DFT-r2SCAN gives ordered SrSn0.75Si0.25 (space group No. 25) (uniaxial strain ∥ [001]: +1.5%) a distance from silicon to the furthest atom in its first coordination sphere of 2.782 angstrom and an avg. transverse strain ε_T of -0.279 %.

DFT-r2SCAN predicts that CoNiGeSi (space group Pm) (-0.5% biaxial strain in the (001) plane) has a distance from silicon to the furthest atom in its first coordination sphere of 2.363 angstrom and a strain perpendicular to the (001) plane of 0.484 %.

DFT-r2SCAN gives Ge6Si5C3 (space group No. 8) (uniaxial strain ∥ [001]: -1%) a distance from silicon to the furthest atom in its first coordination sphere of 2.345 angstrom and an avg. transverse strain ε_T of 0.265 %.

DFT-r2SCAN predicts that ordered Si0.375Ge0.625O2 (space group No. 1) (at 1.5 GPa) has a distance from silicon to the furthest atom in its first coordination sphere of 1.634 angstrom and a volume strain ε_V of -1.905 %.

DFT-r2SCAN predicts that ordered Sn0.25Si0.75O2 (space group No. 71) has a distance from silicon to the furthest atom in its first coordination sphere of 1.966 angstrom.

DFT-r2SCAN predicts that the strontium zinc silicide Sr3Zn4Si2 (space group No. 12) (at 1.5 GPa) has a distance from silicon to the furthest atom in its first coordination sphere of 2.481 angstrom and a volume strain ε_V of -3.018 %.

DFT-r2SCAN predicts that Si5S6 (space group No. 12) (uniaxial strain ∥ [100]: -1.6%) has a distance from silicon to the furthest atom in its first coordination sphere of 2.751 angstrom and an avg. transverse strain ε_T of -0.001 %.

DFT-r2SCAN gives ZrNiSi3 (space group Cmmm) (at 12 GPa) a distance from silicon to the furthest atom in its first coordination sphere of 2.302 angstrom and a volume strain ε_V of -6.538 %.

DFT-r2SCAN predicts that the titanium niobium vanadium silicide Ti2NbVSi4 (space group No. 47) ((010) biaxial strain, ε = -1.5%) has a distance from silicon to the furthest atom in its first coordination sphere of 2.925 angstrom and a strain perpendicular to the (010) plane of 1.511 %.

DFT-r2SCAN gives the hafnium zirconium molybdenum silicide HfZr3Mo2Si4 (space group No. 38) ((001) biaxial strain, ε = +1%) a distance from silicon to the furthest atom in its first coordination sphere of 2.818 angstrom and a strain perpendicular to the (001) plane of -0.626 %.

HSE06+D3 gives HP1-SiS2 (space group P21/c) (-3.6% uniaxial strain along [001]) a distance from silicon to the furthest atom in its first coordination sphere of 2.133 angstrom and an avg. transverse strain ε_T of 1.217 %.

DFT-r2SCAN gives the tin lead silicide Sn5Pb3Si2 (space group No. 44) ((010) biaxial strain, ε = -3%) a distance from silicon to the furthest atom in its first coordination sphere of 2.714 angstrom and a strain perpendicular to the (010) plane of 2.685 %.